At the rev-vdW-DF2 on r²SCAN+rVV10 geometries level, the reaction Si-H + NH3 → Si-NH2 + H2 of one molecule with one Si-H bond in a-SiN:H with 20 at.% H (Si44N62H26 model) (local environment of one 1.49 Å bond selected for low product-state energy: target Si linked to 1 H and 3 N, outgoing H to 1 Si) (remark: the same calculation in r2SCAN+rVV10 missed its lab check on reaction energies; the glass is a bond-switching model; other bonds change too) shows a ΔEr (free gas + empty glass → reacted glass + free gaseous byproduct, < 0 if favorable) of -0.90 eV.
At the PBE0-D3(BJ)/SMD//B3LYP-D4 level, the aqueous cleavage of the Si-N bond of Si(OH)3-N(SiH3)2 (a cluster model of silicon nitride) by water (helped by NH4⁺) (3 added explicit waters, c(etchant) = 1 mol/L, along the associative path) (remark: this method missed its lab check; in ωB97M-V/SMD it lies below a neighboring minimum, so is no barrier from that side) shows a ΔG(TS2, Si–N cleavage + 2 H transfers) vs. separated reactants at 25 °C of 82.3 kJ mol⁻¹.
According to DD-RSH-CAM, Mg replacing Al in yttrium aluminum garnet (Y3Al5O12) (16a site, CN = 6 (O), d_avg = 1.92 Å) has a r_min(Mg–O), charge state q = +1 of 1.93 Å, a distance of the Mg atom from the lattice site, charge +1 of 0.25 Å, a r_min(Mg–O), charge state q = -1 of 2.06 Å and a distance of the Mg atom from the lattice site, charge -1 of 0.00 Å.
According to LAK on r²SCAN geometries, an O atom (bonded to 1 Ga and 2 Zn; 3.28 Å from the defect) at an O vacancy (charge +2; the missing O was bonded to 1 Ga and 2 Zn; nearest metals Zn at 2.2 Å, Ga at 2.3 Å, Zn at 2.5 Å, Zn at 3.1 Å and Ga at 3.7 Å) in amorphous InGaZnO4 of low density (5.53 g/cm³) (remark: such values missed their lab check; a learned potential made the glass) has a ¹⁷O quadrupolar coupling constant C_Q of 4.62 MHz.
According to optB88-vdW//rev-vdW-DF2, the surface reaction HCN_ads → CH_ads + N_ads on RhAl(110), Al/Rh termination (remark: not checked against measurements) has a ΔE of reaction with adsorbates at infinite separation of 0.59 eV.
According to PBE0-D3(BJ)/SMD//B3LYP-D4, the aqueous cleavage of the Si-O bond of SiF3-OSO2OH (a cluster model of SiO2 in sulfuric acid) by HF2⁻ (3 added explicit waters, c(etchant) = 1 mol/L, along the associative path) (remark: this method missed its lab check) has a ΔG‡(25 °C, largest rise from reactants or any earlier minimum) of 23.0 kJ mol⁻¹ and a per-bond log10 TST rate (rate in s⁻¹) for 1 M etchant at T = 25 °C of 8.8.
At the r²SCAN on r²SCAN+rVV10 geometries level, reacted SiH2I2 (split into H2ISi (on O and Zr) and I (on Zr)) on bare m-ZrO2(-111) surface (coverage 0.75 × 10¹⁴ cm⁻²) (remark: other products may be lower) shows a change in the vacuum energy level from the adsorbate-free to the adsorbate-covered surface of 0.17 eV.
According to HSE06 on r²SCAN+rVV10 geometries, layered hexagonal (held flat) AlN with Lu on 16.7% of the cation sites (clamped to the wurtzite phase's (0001) plane at -2% biaxial strain, one quasi-random Al40Lu8N48 cell) (remark: not checked against measurements) has a top of the valence band relative to that in the wurtzite film after aligning at the anion sites of 1.31 eV and a lowest unoccupied level with respect to that of the wurtzite film, using the anions for alignment of -0.17 eV.
At the r²SCAN+rVV10 level, one H2 molecule in GeS2 glass (at the transition state in the bottleneck of one simulation cell, centered 2.47 Å from the nearest atom of the unperturbed glass, shortest contact H···S 2.48 Å) (remark: a learned potential made the glass) shows a q_Bader(molecule) of -0.02 e, a molecular bond length of 0.746 Å, a maximum host-atom displacement of 0.40 Å and a strain energy stored in the glass of 0.12 eV.
At the transition-state theory on ωB97M-V//r²SCAN+rVV10 level, the reaction C2H3O2* + H2O → AcOH + OH* at a full inhibitor layer of acetic acid (bound by AcOH + OH* → C2H3O2* + H2O; 5.4 per nm²) on amorphous Al2O3 with 7.2 OH per nm² (1.11 nm² cell, gas at 10 Pa) (remark: r2SCAN+rVV10 missed its lab check on layers' densities and losses; one patch of a glass that a learned potential made; the slab has a lower form; with estimated vibrations) shows an Ea for desorption of the gaseous product (Arrhenius, 250 °C) of 0.75 eV and a lg(k_des/s⁻¹) for gaseous product desorption, T = 250 °C of 11.9.
At the ωB97M-V//ωB97X-D3(BJ) level, the gas-phase ion-pair formation e⁻ + Fe(OH)(Me-amd) → Fe(Me-amd)⁺ + OH⁻ + e⁻ (Me-amd: N,N'-dimethylacetamidinato) (remark: not checked against measurements) shows a reaction threshold energy from thermochemistry at 0 K of 8.87 eV.
At the transition-state theory on RPBE//r²SCAN+rVV10 level, the etch step (*Si)2(*SiH)SiH + HBr(g) → (*Si)2SiHBr + *SiH2 (HBr breaking the Si-Si dimer bond) on dimer-reconstructed Si(100)-(2×1) surface with each dimer atom capped by one H (lateral cell area of 1.18 nm²) (remark: r2SCAN+rVV10 missed its lab check on barriers) shows a lg(r/s⁻¹) per free surface site at 25 °C, starting from the gas at a pressure of 1 Torr of -21.2, a lg(r/s⁻¹) per free surface site at 250 °C, starting from the gas at a pressure of 1 Torr of -10.8 and a lg(r/s⁻¹) per free surface site at 600 °C, starting from the gas at a pressure of 1 Torr of -5.1.
At the RPBE level, N at the Σ11 (113) symmetric tilt grain boundary about [1-10] in bcc Mo (Γ = 1/0.99 atoms/nm²) (remark: only its sign in r2SCAN was checked against measurements) shows a change in ideal work of separation per segregant atom, Rice-Wang thermodynamic model, segregant at its most favourable site on either fracture surface (negative if embrittling) of -0.38 eV.
According to DFT-LDA, rock salt Al0.83Sc0.17N with Gd on 12.5% of the cation sites (stress-free, one quasi-random Al34Sc8Gd6N48 cell) (remark: not checked against measurements) has an a of 4.254 Å.
At the GGA-PBEsol level, Ni3In2S2 (space group R-3m) (crystal structure from r2SCAN) shows a ρ₀λ product along a (constant mean free path approximation) of 17.2 ×10⁻¹⁶ Ω m², a c-axis ρ₀λ figure of merit in the constant-mean-free-path approximation of 34.8 ×10⁻¹⁶ Ω m² and a product of bulk resistivity and electron mean free path ρ0λ (constant λ, conductivity averaged over directions) of 20.7 ×10⁻¹⁶ Ω m².
According to GGA-PBEsol, yttrium-doped zinc blende Al0.75Sc0.25N, 16.7 at.% on the cation sublattice (unstressed, disorder represented by a single Al28Sc12Y8N48 quasirandom cell) (remark: the same calculation in HSE06 missed its lab check) has a computed band gap (counting any defect levels) of 2.52 eV.
At the r²SCAN molecular dynamics level, one impact of a neutral 25 eV Ar atom on rearranged form of amorphous SiO2 with F (incident along the normal, aimed at a point 0.1 Å from the middle of the widest gap between the top atoms, on a line that passes 1.84 Å from F 0.5 Å below the top and 1.56 Å from O 1.2 Å below the top, slab at 0 K, depths below the host's highest atom, negative above it) (remark: the total energy wasn't well conserved; one trajectory, not a mean; a learned potential made the glass) shows an instantaneous projectile kinetic energy (t = 1.2 fs) of 25.02 eV, an instantaneous projectile kinetic energy (t = 7.1 fs) of 24.92 eV, an instantaneous projectile kinetic energy (t = 13 fs) of 24.17 eV, an instantaneous projectile kinetic energy (t = 19.2 fs) of 21.53 eV, an instantaneous projectile kinetic energy (t = 25.8 fs) of 18.16 eV and an instantaneous projectile kinetic energy (t = 32.8 fs) of 17.71 eV.
At the r²SCAN on r²SCAN+rVV10 geometries level, the reaction Si-O + H2O → Si-OH + H-O of one molecule with one Si-O bond in Zn2SiO4 glass (attack at Si with 4 O nearest neighbors, breaking a typical 1.65 Å bond to O, which has 1 Si and 2 Zn neighbors and bond angles of 117° and 134° with that bond) (remark: the same calculation in r2SCAN+rVV10 missed its lab check on reaction energies; a learned potential made the glass; other bonds change too; the search is unsure in glasses with a metal) shows a reaction energy relative to the gas-phase molecule and the pristine glass (negative = exothermic) of 0.57 eV.
According to rev-vdW-DF2, an ordered monolayer of the alcohol C12H26O (R-OH → RO* + H*, R = dodecyl, H* on a surface anion) on clean anatase TiO2(101) surface (remark: not checked against measurements; a small difference, which magnifies errors; at one density or more, protons moved, so the layer isn't quite the equation's product) has a reaction energy ΔEr per molecule inserted into the monolayer (from 2.58 to 3.45 molecules/nm², negative if downhill) of -1.9 eV and a reaction energy ΔEr per molecule inserted into the monolayer (from 3.45 to 5.17 molecules/nm², negative if downhill) of -1.9 eV.
According to scalar-relativistic MP2, an isolated system of one neutral calcium atom and one neutral manganese atom (lowest-energy electronic solution found, vs. two non-interacting atoms) (remark: not checked against measurements) has a pair interaction energy at an interatomic distance of 1.6 Å of 5.795 eV.
According to PBEsol on HSE06 geometries, Co replacing Hf in monoclinic HfO2 (charge -2, spin 3/2, about C1 symmetry, nucleus: Co with 6 O at 2.06 to 2.29 Å, part of the defect and with the most spin) (remark: not checked against measurements) has a quadrupolar coupling constant CQ of ⁵⁹Co of 74.2 MHz.
At the r²SCAN+rVV10 level, the reaction SiHCl(g) → SiHCl* (addition to dangling bonds; one Si atom bonds to the bare site) at a bare Si atom on otherwise H-saturated 4H-SiC(11-20) (H on an adjacent C, 1.07 nm² surface cell) (remark: this method missed its lab check on barriers; no saddle was found) shows an activation energy relative to the initial point of the path of 0.00 eV.
At the r²SCAN ΔSCF on r²SCAN+rVV10 geometries level, an O atom (in CO; bonded to C) of reacted Mo(CO)6 (split into C5MoO5 (on Co and Si) and CO (on Co)) on clean CoSi2(111) surface with Si–Co–Si trilayer termination (coverage 0.91 × 10¹⁴ cm⁻²) (remark: its lab check passed, but had no case like this; other products may be lower) shows an O 1s core-level binding energy (CLBE, Fermi-level reference, aligned to one measured peak) of 531.93 eV.
At the HSE06 hybrid DFT level, interstitial Co in alpha-Ga2O3 (space group R-3c) (with the pure elements as reservoirs) (remark: a lower state may be missing; a hybrid suits this metal reservoir poorly; not checked against measurements) shows a formation energy ΔEf with the Fermi level at the center of the bandgap of 0.24 eV, a q minimizing the formation energy E_f(q) at EF = Eg/2 above the VBM of 2 e, a formation energy at the VBM for charge state +4 of -6.56 eV, a formation energy at the VBM for charge state +3 of -6.47 eV, a formation energy at the VBM for charge state +2 of -4.40 eV and a formation energy at the VBM for charge state +1 of -0.70 eV.